Computed values

When FePt5 [P4/mmm] is calculated with BEEF-vdW, the magnetization M is 0.7 μB per atom.

We ran PBEsol on KRbLiHgF6 [P42/mmc] and found that its formation energy is -2.2 eV/atom.

When TlOBr [Pmmn] is calculated with CAM-B3LYP, the calculated VBM–CBM gap is 4.1 eV.

We ran HSE06+D3 on Sr2CaBr6 [C2/m] (+0.75% uniaxial strain along [001]) and found that its calculated VBM–CBM gap is 5.5 eV.

We ran r2SCAN on Pt2CoRu5Al8 [I4/mmm] (+2% biaxial strain in the (100) plane) and found that its N(E) within ~0.4 eV of E_F is 0.459 states/eV per atom, its strain energy E_s is 13.32 meV/atom and its mean in-plane stress σ_∥ (positive = tensile) is 7.732 GPa.

When Mg2Zn2S2TeSe [Pm] is calculated with PBEsol, the average electron effective mass is 0.17 m_0.

We ran r2SCAN on Sn2Te3 [P1] (+0.5% biaxial strain in the (001) plane) and found that its atomic volume is 35 Å³/atom.

We ran r2SCAN on Sr2CuPd3P4 [P-4m2] and found that its N(E) within ~0.2 eV of E_F is 0.352 states/eV per atom.

We ran HSE06 on GdNi4In [F-43m] (remark: doubtful) and found that its calculated VBM–CBM gap is 0.0 eV.

We ran r2SCAN on Mn2FeCo [Amm2] (+1% biaxial strain in the (001) plane) and found that its N(E) within ~0.2 eV of E_F is 1.277 states/eV per atom and its mean in-plane stress σ_∥ (positive = tensile) is 5.502 GPa.

We ran PET-OMat-S (machine-learned potential) on RbPbCl3 [R-3] and found that its atomic volume is 38 Å³/atom.

We ran SevenNet-0 (machine-learned potential) on Ti2Ta2Nb2C3 [C2/m] and found that its atomic volume is 14 Å³/atom.

When CH3Br [P21/c] is calculated with PET-OMat-S+D3(BJ) (machine-learned potential), the atomic volume is 14 Å³/atom.

When Ta3Pb3C4Ge2 [Pmm2] is calculated with PET-OMAD-S (machine-learned potential), the frequency of the lowest Γ-point optical mode (negative values denote imaginary frequencies) is -63.88 cm⁻¹.

When C4H5N3O2 [P1] (+2% uniaxial strain along [010], other dimensions held) is calculated with rVV10, the average electron effective mass is 2.66 m_0.

We ran LDA on MgIn2Se2Te2 [C2] (remark: doubtful: it includes the strain energy of another functional's geometry) and found that its formation energy is -0.5 eV/atom.

When a sheet of Bi2O2ClBr (+1% biaxial strain in its plane) is calculated with r2SCAN, the average nearest-neighbour interatomic distance is 2.602 Å, the separation of the outermost nuclei along the surface normal is 5.453 Å, the minimum distance from Bi to its nearest neighbors is 2.328 Å and the maximum distance from Bi to its first-shell neighbors is 2.329 Å.

When Ca2Al2Se5 [P-3m1] is calculated with r2SCAN+D3(BJ), the formation energy is -1.5 eV/atom.

When Al2CrTeO8 [Cmmm] is calculated with r2SCAN, the magnetization M is 0.2 μB per atom.

When NaInAs [C2/m] is calculated with PET-MAD-S 1.6 (machine-learned potential), the bulk modulus B is 33 GPa.

We ran MACE-MPA-0 (machine-learned potential) on Nb5Ir4Pd [P4/mmm] (+2% uniaxial strain along [001]) and found that its strain energy E_s is 6.014 meV/atom and its longitudinal stress in uniaxial tension (+) or compression (−) is 5.864 GPa.

When Zr2Co2Sn [P4/mbm] is calculated with BEEF-vdW, the atomic volume is 17 Å³/atom.

When DySH [P-6m2] is calculated with MACE-MPA-0 (machine-learned potential), the frequency of the lowest Γ-point optical mode (negative values denote imaginary frequencies) is 212.2 cm⁻¹.

When PbMgSn2S4 [Cmmm] is calculated with LDA, the atomic volume is 22 Å³/atom.